Simulation summary

r2SCAN gives Sc6Ir3CuAg2 [Immm] a mean Ag–neighbor distance (8 nearest neighbors) of 2.856 angstrom.